At the LC-ωPBE-D3(BJ)/SMD//B3LYP-D4 level, the aqueous oxidation of the Ge-Si bond of GeH(SiH3)(OH)-SiH3 (a cluster model of SiGe) by peracetic acid with HF (3 further explicit waters, etchant at 1 mol/L, its parts already together, an alternative to the lowest path found, multistep oxidation) (remark: this method missed its lab check; ωB97M-V's barriers for Ge and SiGe are far above those from measured etch rates) shows a Gibbs energy barrier at 25 °C (largest rise from the reactants or any minimum reached first) of 99.4 kJ/mol.

According to ωB97M-V/C-PCM//B3LYP-D4, H$_{2}$F$_{3}$⁻-induced Si–O bond scission in Si(OSiH$_{3}$)(CH$_{3}$)$_{2}$–OSiH$_{3}$ (low-k OSG cluster model) in aqueous solution (1 M etchant, 3 more waters treated explicitly, associative channel) (remark: this method missed its lab check; a lower path may exist) has a Gibbs energy barrier at 25 °C (largest rise from the reactants or any minimum reached first) of 84.6 kJ/mol and a log10 of the Eyring rate per bond in s⁻¹ (25 °C, 1 mol/L of etchant) of -2.0.

According to ωB97M-V/C-PCM//B3LYP-D4, the aqueous oxidation of the Ge-Ge bond of GeH-Ge at a corner of a ten-atom cage cut from germanium and capped with H, as on a (111) face (a cluster model of germanium) by H2O2 (3 further explicit waters, etchant at 1 mol/L, one-step oxidation) (remark: this method missed its lab check; B3LYP-D4 and ωB97M-V disagree, so the saddle may be misplaced; probably too high, as this functional overestimates saddles with a long O-O bond; ωB97M-V's barriers for Ge and SiGe are far above those from measured etch rates) has a Gibbs energy barrier at 25 °C (largest rise from the reactants or any minimum reached first) of 179.2 kJ/mol and a log10 of the Eyring rate per bond in s⁻¹ (25 °C, 1 mol/L of etchant) of -18.6.

According to PBE0-D3(BJ)/SMD//B3LYP-D4, Ge–H oxidation in Ge(SiH$_{3}$)$_{3}$–H (SiGe cluster model) by H$_{2}$SO$_{5}$(aq) (one-step oxidation by 1 molar preassociated etchant with 3 added explicit waters) (remark: this method missed its lab check; B3LYP-D4 and ωB97M-V disagree, so the saddle may be misplaced; ωB97M-V's barriers for Ge and SiGe are far above those from measured etch rates) has a Gibbs energy barrier at 25 °C (largest rise from the reactants or any minimum reached first) of 92.4 kJ/mol and a log10 of the Eyring rate per bond in s⁻¹ (25 °C, 1 mol/L of preassociated etchant) of -3.4.

At the ωB97M-V/C-PCM//B3LYP-D4 level, the aqueous oxidation of the Si-H bond of Si(OSiH3)2(SiH3)-H (a cluster model of silicon's native oxide) by H2O2 with F⁻ (3 extra waters included explicitly, relative to the preassociated etchant at 1 M, multistep oxidation path) (remark: this method missed its lab check) shows a Gibbs energy barrier at 25 °C (largest rise from the reactants or any minimum reached first) of 85.0 kJ/mol and a log10 of the Eyring rate per bond in s⁻¹ (25 °C, 1 mol/L of preassociated etchant) of -2.1.

At the r2SCAN-D4/SMD//B3LYP-D4 level, the aqueous etch step in which H2O cleaves the Si-Si bond of SiF$_{3}$-Si(GeH$_{3}$)$_{3}$ (cluster model of SiGe) (+3 explicit H2O, pure H2O, associative) (remark: this method missed its lab check) shows a Gibbs energy barrier at 25 °C (largest rise from the reactants or any minimum reached first) of 69.7 kJ/mol and a log10 of the Eyring rate per bond in s⁻¹ (25 °C, in pure water) of 0.6.

At the ωB97M-V/C-PCM//B3LYP-D4 level, HCl-mediated Zr–O bond scission in the ZrO$_{2}$ model cluster Zr(OH)F$_{2}$-OZr(OH)$_{3}$ in water (pathway via initial coordination of the entering group to the metal, an alternative to the lowest one located, 3 additional explicit waters, preassembled etchant at 1 mol/L) (remark: this method missed its lab check; the metal has fewer neighbors than in many solids, so may react far more easily than its film; the metal may hold too few waters; ωB97M-V's barriers on metals are below measured ones; forms with a further bridge, which can be much lower, were left out) shows a Gibbs energy barrier at 25 °C (largest rise from the reactants or any minimum reached first) of 75.8 kJ/mol.

At the ωB97M-V/C-PCM//B3LYP-D4 level, Si–O bond scission by water in the low-k SiOCH cluster model Si(CH$_{3}$)$_{2}$(OH)–OH under aqueous conditions (direct mechanism in pure water, no adduct, 3 extra explicit H2O, alternative to the lowest-energy path found) (remark: this method missed its lab check) shows a Gibbs energy barrier at 25 °C (largest rise from the reactants or any minimum reached first) of 140.9 kJ/mol.